DFT results

Within HSE06 + SOC, Y2SnSe4 (C2/m, No. 12) is found to have a undoped carriers of each sign (600 K) of 5.7e+14 per cm³ and a undoped carriers of each sign (900 K) of 5.2e+16 per cm³. β-InSe (P63/mmc, No. 194) was studied in HSE06 + SOC, where its undoped carriers of each sign (600 K) equals 1.2e+14 per cm³ and its undoped carriers of each sign (900 K) equals 1.1e+16 per cm³. Within HSE06 + SOC, CuInHfS4 (Imma, No. 74) is found to have a undoped carriers of each sign (900 K) of 3.4e+16 per cm³. Within HSE06 + SOC, Bi3ScS6 (P21/m, No. 11) is found to have a undoped carriers of each sign (600 K) of 2.6e+15 per cm³ and a undoped carriers of each sign (900 K) of 1.7e+17 per cm³. BiInSeS2 (P21/m, No. 11) was studied in HSE06 + SOC, where its undoped carriers of each sign (900 K) equals 5e+16 per cm³. WSe2 (P63mc) was studied in HSE06 + SOC, where its undoped carriers of each sign (900 K) equals 2e+16 per cm³. Within HSE06 + SOC, GeAs2Se4 (R-3m, No. 166) is found to have a undoped carriers of each sign (600 K) of 4.4e+16 per cm³ and a undoped carriers of each sign (900 K) of 1.2e+18 per cm³. Hg2ZnSe3 (Cc) was studied in HSE06 + SOC, where its undoped carriers of each sign (300 K) equals 2.1e+14 per cm³, its undoped carriers of each sign (600 K) equals 7.3e+16 per cm³ and its undoped carriers of each sign (900 K) equals 7.1e+17 per cm³. orthorhombic RhSi was studied in HSE06 + SOC, where its undoped carriers of each sign (300 K) equals 7e+20 per cm³, its undoped carriers of each sign (600 K) equals 8.1e+20 per cm³ and its undoped carriers of each sign (900 K) equals 9.9e+20 per cm³. Within HSE06 + SOC, RuBi4I2 (I4/m, No. 87) is found to have a undoped carriers of each sign (600 K) of 9e+16 per cm³ and a undoped carriers of each sign (900 K) of 2.4e+18 per cm³. Bi2Ge2Se5 (P-3m1, No. 164) was studied in r2SCAN + SOC (remark: The undoped crystal's own electrons and holes change the coefficient by 10 μV/K or more up to 10¹⁹ per cm³ at 600 K and up to 10²⁰ at 900 K, and the second set's often at heavier doping and lower temperature too. Those values hang on the gap, and on giving electrons and holes the same relaxation time. r2SCAN usually makes a gap too narrow. HSE06 gives these bands a gap of 0.39 eV), where its undoped carriers of each sign (300 K) equals 4.5e+16 per cm³, its undoped carriers of each sign (600 K) equals 2.9e+18 per cm³ and its undoped carriers of each sign (900 K) equals 1.7e+19 per cm³. Within r2SCAN + SOC, Ag2InBS4 (I-4, No. 82) is found to have a undoped carriers of each sign (900 K) of 8.3e+15 per cm³.